MoO2Cl2 adsorbed on a full inhibitor layer of butylsilane (bound by SiH3(nBu) + H* → SiC4H11* + H2; 2.7 per nm²) on amorphous Al2O3 with 7.2 OH per nm² (1.11 nm² cell) was studied in transition-state theory on rev-vdW-DF2//r2SCAN+rVV10 (remark: not checked against measurements; one patch of a glass that a learned potential made; the slab has a lower form; with estimated vibrations), where its log10 of the molecular desorption rate constant in s⁻¹ at 250 °C equals 12.1. The reaction [C4H11O3Si]H* + MoO2Cl2 → [C4H11O3Si]MoO2Cl* + HCl at a full inhibitor layer of butyltrihydroxysilane (bound by Si(nBu)(OH)3 → SiC4H11O3* + ½ H2; 5.2 per nm²) on clean Mo(110) (1.54 nm² supercell, gas pressure 10 Pa) was studied in transition-state theory on optB88-vdW//r2SCAN+rVV10 (remark: not checked against measurements; from a constrained structure, not a true saddle; the reference layer relaxed to a lower form; the top may be a constrained point on the way into the layer; with estimated vibrations), where its log10 of the reaction probability at 400 °C equals -9.5. The reaction Ru(cymene)(chd) → Ru(cymene)* + chd* (Ru(cymene)(chd) = (1,3-cyclohexadiene)(p-cymene)ruthenium) at a full inhibitor layer of aniline (bound by aniline → C6H6N* + ½ H2; 4.5 per nm²), less one molecule per cell, on bare TiN(100) slab (1.78 nm² supercell, gas pressure 10 Pa) was studied in transition-state theory on optB88-vdW//r2SCAN+rVV10 (remark: not checked against measurements; a structure isn't fully relaxed; from a constrained structure, not a true saddle; its electronic state is in doubt; the final products' energy is unknown; the inhibitors move aside, over an unknown barrier; with estimated vibrations), where its log10 of the net rate per site in s⁻¹ at 150 °C, ignoring competing reactions equals -56.2, its log10 of the net rate per site in s⁻¹ at 250 °C, ignoring competing reactions equals -46.0 and its log10 of the net rate per site in s⁻¹ at 350 °C, ignoring competing reactions equals -39.0. Within transition-state theory on optB88-vdW//r2SCAN+rVV10, MoCl5 adsorbed on a full inhibitor layer of butylsilane (bound by SiH3(nBu) → SiC4H11* + ½ H2; 4.7 per nm²) on clean W(110) (cell footprint 1.48 nm²) (remark: not checked against measurements; the adsorbed precursor is ionized, so this holds only at about one per cell; with estimated vibrations) is found to have an Arrhenius Ea for molecular desorption at 400 °C of 1.22 eV, a log10 of the molecular desorption rate constant in s⁻¹ at 250 °C of 5.1, a log10 of the molecular desorption rate constant in s⁻¹ at 400 °C of 7.7 and a log10 of the molecular desorption rate constant in s⁻¹ at 550 °C of 9.4. Within transition-state theory on HSE06-D3(BJ)//r2SCAN+rVV10, the reaction O-H* + Ge2H6 → O-GeH3* + GeH4 on a-HfO2 with a surface OH coverage of 6.7 per nm² (1.19 nm² supercell, gas pressure 10 Pa) (remark: r2SCAN+rVV10 missed its lab check on sticking probabilities; a higher saddle may lie on the way; an approximate top, which may be no true saddle; one patch of a glass that a learned potential made) is found to have an activation energy of the reaction from the adsorbed state, from the local Arrhenius slope at 250 °C of 1.02 eV, a log k (base 10, k in s⁻¹) for the surface reaction from the adsorbed state at 250 °C of 1.1, a log10 of the reverse rate constant in s⁻¹ at 250 °C of 2.8 and a log10 of the reaction probability at 250 °C of -7.5. The reaction MoO2Br* + H2 → MoHO2* + HBr on AlN(0001) with θ(NH2) = 0.75 and θ(NH3) = 0.25 on top-layer Al, holding the chemisorbed fragment from N-H* + MoO2Br2 → N-MoO2Br* + HBr (1.00 nm² supercell, gas pressure 10 Pa) was studied in transition-state theory on HSE06-D3(BJ)//r2SCAN+rVV10 (remark: not checked against measurements; an unconfirmed saddle; the adsorbed by-product has given its proton to another atom; the polar slab has an unscreened field; the precursor's own reaction is doubtful; with estimated vibrations), where its log10 of the net rate per site in s⁻¹ at 150 °C, ignoring competing reactions equals -12.7, its log10 of the net rate per site in s⁻¹ at 250 °C, ignoring competing reactions equals -9.6, its log10 of the net rate per site in s⁻¹ at 350 °C, ignoring competing reactions equals -7.4 and its log10 of the net rate per site in s⁻¹ at 450 °C, ignoring competing reactions equals -5.8. The reaction [C4H6O2]H* + RuO4 → [C4H6O2]ORuO2(OH)* at a full inhibitor layer of butanoic acid (bound by nPrCOOH → C4H7O2* + ½ H2; 6.3 per nm²), less one molecule per cell, on clean Ru(0001) (1.57 nm² supercell, gas pressure 10 Pa) was studied in transition-state theory on r2SCAN+rVV10 (remark: not checked against measurements; an unconfirmed saddle; the adsorbed precursor is ionized, so this holds only at about one per cell; with estimated vibrations), where its log10 of the net rate per site in s⁻¹ at 150 °C, ignoring competing reactions equals -7.9, its log10 of the net rate per site in s⁻¹ at 250 °C, ignoring competing reactions equals -6.4 and its log10 of the net rate per site in s⁻¹ at 350 °C, ignoring competing reactions equals -5.4. The reaction Ru(PhEt)(Et-chd) → Ru(PhEt)* + Et-chd (Ru(PhEt)(Et-chd) = (1-ethyl-1,4-cyclohexadiene)(ethylbenzene)ruthenium) on amorphous Si3N4 bearing 4.3 fluorine atoms and 4.3 NH groups per square nanometer (cell footprint 1.16 nm²) was studied in HSE06-D3(BJ)//r2SCAN+rVV10 (remark: r2SCAN+rVV10 missed its lab check on barriers; a higher saddle may lie on the way; a lower path may exist; an approximate top, which may be no true saddle; its edge-sharing tetrahedra may be unusually reactive; one patch of a glass that a learned potential made; the slab has a lower form), where its transition-state energy relative to the separated reactants equals 0.93 eV. Within transition-state theory on rev-vdW-DF2//r2SCAN+rVV10, the reaction Ru(EtCp)2 → C14H17Ru* + H* (by C-H scission; Ru(EtCp)2 = bis(ethylcyclopentadienyl)ruthenium) at a full inhibitor layer of butanethiol (bound by BuSH → C4H9S* + ½ H2; 7.0 per nm²), less one molecule per cell, on bare Rh(111) (0.99 nm² cell, gas at 10 Pa) (remark: not checked against measurements; a higher saddle may lie on the way; assumes that the H is carried off; its electronic state is in doubt; r2SCAN+rVV10's magnetism here may be an artefact; the reference layer relaxed to a lower form; with estimated vibrations) is found to have a log10 of the net rate per site in s⁻¹ at 150 °C, ignoring competing reactions of -39.9, a log10 of the net rate per site in s⁻¹ at 250 °C, ignoring competing reactions of -32.6 and a log10 of the net rate per site in s⁻¹ at 350 °C, ignoring competing reactions of -27.5. Within rev-vdW-DF2//r2SCAN+rVV10, the reaction Hf(NEtMe)4 → Hf(NEtMe)3* + NEtMe* (Hf(NEtMe)4 = tetrakis(ethylmethylamido)hafnium) on clean Co(0001) (cell footprint 1.47 nm²) (remark: not checked against measurements) is found to have a ΔE_rxn (separated reactants → adsorbed products, surface annealed) of -2.57 eV. Tetrakis(dimethylamido)hafnium adsorbed on a full inhibitor layer of aniline (bound by aniline → C6H6N* + H*; 3.6 per nm²) on pristine Si–Co–Si trilayer-terminated CoSi2(111) (1.10 nm² supercell, gas pressure 10 Pa) was studied in transition-state theory on optB88-vdW//r2SCAN+rVV10 (remark: not checked against measurements; with estimated vibrations), where its common logarithm of the fraction of sites occupied by the intact molecule at equilibrium at 250 °C, disregarding reactions equals -6.4. Within transition-state theory on rev-vdW-DF2//r2SCAN+rVV10, the reaction O-H* + Hf(MeCp)2Me(OMe) → O-Hf(MeCp)2(OMe)* + CH4 (Hf(MeCp)2Me(OMe) = methoxo(methyl)bis(methylcyclopentadienyl)hafnium) on dried amorphous SiO2 with 1.4 × 10¹⁴ free OH/cm² and strained, exposed surface Si (1.45 nm² supercell, gas pressure 10 Pa) (remark: this method missed its lab check on sticking probabilities; one patch of a glass that a learned potential made; the slab has a lower form; with estimated vibrations) is found to have a log k (base 10, k in s⁻¹) for the surface reaction from the adsorbed state at 250 °C of -2.3. The reaction Ru(PhEt)(Et-chd) → Ru(PhEt)* + Et-chd* (Ru(PhEt)(Et-chd) = (1-ethyl-1,4-cyclohexadiene)(ethylbenzene)ruthenium) at a full inhibitor layer of acetic acid (bound by AcOH → C2H3O2* + ½ H2; 6.7 per nm²), less one molecule per cell, on bare Cu(111) (1.48 nm² cell, gas at 10 Pa) was studied in transition-state theory on r2SCAN+rVV10 (remark: not checked against measurements; a surface atom is drawn up, over an unknown barrier; from a constrained structure, not a true saddle; the inhibitors move aside, over an unknown barrier; with estimated vibrations), where its log10(A / s⁻¹) for the reaction from the adsorbed state at 250 °C equals 15.9 and its log k (base 10, k in s⁻¹) for the surface reaction from the adsorbed state at 250 °C equals -15.3. Within r2SCAN+rVV10, the reaction [C6H6N]* + Ru(EtCp)2 → EtCp* + [C6H6N]Ru(EtCp) (Ru(EtCp)2 = bis(ethylcyclopentadienyl)ruthenium) at a full inhibitor layer of aniline (bound by aniline + OH* → C6H6N* + H2O; 3.3 per nm²), less one molecule per cell, on hydroxylated hexagonal La2O3(0001), with 10.0 OH per nm² (1.20 nm² cell) (remark: not checked against measurements; from a constrained structure, not a true saddle; the constraint may raise the top; the slab has a lower form; the surface has many forms, and lower ones may exist; the true top may be higher) is found to have a transition-state energy relative to the separated reactants of 3.35 eV and an energy barrier with respect to the adsorbed state of 4.30 eV. The reaction O-H* + HfCpCl3 → O-HfCl3* + CpH (HfCpCl3 = trichloro(cyclopentadienyl)hafnium) on Ru(0001) surface covered by disordered RuO2 with 3.8 OH/nm² (Ru native-oxide model) (1.57 nm² supercell, gas pressure 10 Pa) was studied in transition-state theory on rev-vdW-DF2//r2SCAN+rVV10 (remark: this method missed its lab check on sticking probabilities; a structure isn't fully relaxed; its electronic state is in doubt; one patch of a glass that a learned potential made), where its log10 of the reverse rate constant in s⁻¹ at 250 °C equals 8.9 and its log10 of the reaction probability at 250 °C equals -0.2. Within HSE06-D3(BJ)//r2SCAN+rVV10, the reaction Ru(acac)2(CO)2 → Ru(acac)(CO)2* + acac* (Ru(acac)2(CO)2 = bis(acetylacetonato)dicarbonylruthenium) on a-TiO2 with a surface OH coverage of 4.1 per nm² (cell footprint 1.46 nm²) (remark: r2SCAN+rVV10 missed its lab check on barriers; a lower, reacted state exists; one patch of a glass that a learned potential made; the saddle may be that of another motion) is found to have an energy barrier with respect to the adsorbed state of 0.48 eV. Within RPBE//r2SCAN+rVV10, the reaction C2H3O2* → CH3* + CO2 at a full inhibitor layer of acetic acid (bound by AcOH → C2H3O2* + ½ H2; 7.2 per nm²) on bare Pt(111) (1.67 nm² cell) (remark: r2SCAN+rVV10 missed its lab check on layers' densities and losses; a higher saddle may lie on the way) is found to have an activation energy of 2.72 eV. Within transition-state theory on r2SCAN+rVV10 (no better than guessing on published processes), the initial uptake of bis(ethylcyclopentadienyl)ruthenium with no inhibitor on bare Rh(111) against SiOCH (modelled by methylated amorphous SiO2 with 2.8 Si-CH3 and 1.4 OH per nm²) (precursor gas at 10 Pa) (remark: this method missed its lab check on sticking probabilities; first steps on ideal surfaces, not a film's selectivity; one patch of a glass that a learned potential made; the slab may have a lower form; this approach missed its lab check on selectivity; uptake on Rh(111) may be too high; uptake on SiOCH may be too high) is found to have a log10 uptake rate on Rh(111) minus log10 uptake rate on SiOCH at 250 °C of 18.6 and a log10 uptake rate on Rh(111) minus log10 uptake rate on SiOCH at 350 °C of 15.6. The reaction O-[C3H9Si]* + MoCl5 → O-MoCl4* + [C3H9Si]Cl at a full inhibitor layer of (dimethylamino)trimethylsilane (bound by SiMe3(NMe2) + H* → SiC3H9* + C2H7N; 2.7 per nm²) on a-MoO3 with 4.1 OH/nm² (Mo native oxide model) (1.46 nm² supercell, gas pressure 10 Pa) was studied in transition-state theory on HSE06-D3(BJ)//r2SCAN+rVV10 (remark: not checked against measurements; an unconfirmed saddle; one patch of a glass that a learned potential made; with estimated vibrations), where its log10 of the net rate per site in s⁻¹ at 250 °C, ignoring competing reactions equals -21.0, its log10 of the net rate per site in s⁻¹ at 400 °C, ignoring competing reactions equals -16.4 and its log10 of the net rate per site in s⁻¹ at 550 °C, ignoring competing reactions equals -13.5. The initial uptake of (cyclopentadienyl)tris(dimethylamido)hafnium with no inhibitor on uncovered Cu(111) versus amorphous HfO2 with a surface density of 6.7 F per nm² (precursor gas at 10 Pa) was studied in transition-state theory on rev-vdW-DF2//r2SCAN+rVV10 (no better than guessing on published processes) (remark: this method missed its lab check on sticking probabilities; first steps on ideal surfaces, not a film's selectivity; one patch of a glass that a learned potential made; the slab has a lower form; this approach missed its lab check on selectivity; uptake on Cu(111) may be too high; uptake on fluorinated HfO2 may be too high), where its log10 uptake-rate selectivity of Cu(111) over fluorinated HfO2 at 150 °C equals -1.5. The reaction Ru(acac)3 → C15H20O6Ru* + H* (by C-H scission, on the surface's metal atoms; Ru(acac)3 = tris(acetylacetonato)ruthenium) on distorted bare cubic TaN(100) surface (cell footprint 1.54 nm²) was studied in optB88-vdW//r2SCAN+rVV10 (remark: r2SCAN+rVV10 missed its lab check on barriers; a structure isn't fully relaxed; crowded by its periodic images; its electronic state is in doubt; the ideal slab's distortion is peculiar to this cell), where its transition-state energy relative to the separated reactants equals -5.79 eV.